trigonal Te (P3121), I substituting for Te, 1 in 27; LDA (remark: doubtful: it includes the strain energy of another functional's geometry); substitutional energy: -0.24 eV
Ga$_{2}$Te$_{5}$ (I4/m), substitutional tin impurity at the gallium site (Sn$_{Ga}$), 1 in 8; PBE+D3(BJ) (remark: doubtful: it includes the strain energy of another functional's geometry); substitutional energy: 0.78 eV
CuPt-ordered GaAlAs$_{2}$ (R3m), substitutional magnesium impurity at the aluminum site (Mg$_{Al}$), 1 in 7; PBEsol; substitutional energy: 0.82 eV
InGaAlAs$_{3}$ (Pm), substitutional lead impurity at the aluminum site (Pb$_{Al}$) (site 1 of 2), 1 in 4; PBEsol; substitutional energy: 1.61 eV
CdSiN2 (R3m), S substituting for N (4-fold site), 1 in 14; LDA (remark: doubtful: it includes the strain energy of another functional's geometry); substitutional energy: 1.56 eV
stannite-type Cu$_{2}$CoSnS$_{4}$, substitutional antimony impurity at the cobalt site (Sb$_{Co}$), 1 in 4; PBEsol; substitutional energy: 1.50 eV
Bi$_{2}$S$_{3}$, substitutional bromine impurity at the sulfur site (Br$_{S}$) (3-fold site) in a sheet, 1 in 18; r²SCAN (remark: doubtful); substitutional energy: 0.09 eV
YSc$_{3}$AlN$_{5}$ (R3m), substitutional carbon impurity at the nitrogen site (C$_{N}$) (site 1 of 5), 1 in 15; PBEsol (remark: doubtful: it includes the strain energy of another functional's geometry); substitutional energy: 4.30 eV
MoS$_{2}$, substitutional bismuth impurity at the molybdenum site (Bi$_{Mo}$) in a sheet, 1 in 12; PET-OMat-S (machine-learned potential); substitutional energy: 5.34 eV
CuAl$_{5}$ (Cmmm), substitutional cobalt impurity at the copper site (Co$_{Cu}$), 1 in 6; MACE-MPA-0 (machine-learned potential); substitutional energy: -0.64 eV
MgO (R$\bar{3}$m), substitutional chlorine impurity at the oxygen site (Cl$_{O}$), under -2.4% of biaxial strain in the (111) plane, 1 in 16; PBE; substitutional energy: 8.46 eV
nitratine (NaNO3) (R-3c), Zn substituting for Na, 1 in 8; PBE; substitutional energy: 3.23 eV
SnSi4Ge5 (Cm), P substituting for Ge (next to 4 Si), 1 in 15; PET-MAD-S 1.6 (machine-learned potential); substitutional energy: 0.26 eV
TaWSe4, Sb substituting for Ta in a sheet, 1 in 6; PBE; substitutional energy: 3.34 eV
SnSiC$_{2}$ (P3m1), substitutional germanium impurity at the silicon site (Ge$_{Si}$) (site 1 of 3), 1 in 9; PBEsol; substitutional energy: 0.86 eV
Sn$_{5}$Ge (P1), substitutional antimony impurity at the tin site (Sb$_{Sn}$) (site 8 of 10), 1 in 20; MACE-MPA-0 (machine-learned potential); substitutional energy: 0.17 eV
WMoS2Te2 (Cm), Sb substituting for Mo, 1 in 6; LDA (remark: doubtful: it includes the strain energy of another functional's geometry); substitutional energy: 4.63 eV
Hf$_{3}$ZrMo$_{2}$N$_{6}$ (R3), substitutional sodium impurity at the zirconium site (Na$_{Zr}$), 1 in 4; PBEsol; substitutional energy: 2.54 eV
Ti$_{2}$HfCN$_{2}$ (I4/mmm), substitutional selenium impurity at the carbon site (Se$_{C}$), 1 in 5; PET-OMAD-S (machine-learned potential); substitutional energy: 3.41 eV
pyrite-type PdSe$_{2}$, substitutional bismuth impurity at the selenium site (Bi$_{Se}$), 1 in 16; PBE (remark: doubtful: it includes the strain energy of another functional's geometry); substitutional energy: -0.09 eV
MgZnSe$_{2}$ (P$\bar{4}$m2), substitutional indium impurity at the magnesium site (In$_{Mg}$), 1 in 8; MACE-MPA-0 (machine-learned potential); substitutional energy: 1.70 eV
MgGaAlO$_{4}$ (Imma), substitutional copper impurity at the magnesium site (Cu$_{Mg}$), 1 in 4; SevenNet-l3i5 (machine-learned potential); substitutional energy: 5.01 eV
MoSSe (P$\bar{6}$m2), substitutional antimony impurity at the molybdenum site (Sb$_{Mo}$) (next to 6 S), 1 in 8; r2SCAN+D3(BJ); substitutional energy: 4.89 eV
W3MoS4Se4 (P-6m2), P substituting for Se (next to 3 Mo), 1 in 12; PBE+D3(BJ); substitutional energy: 1.28 eV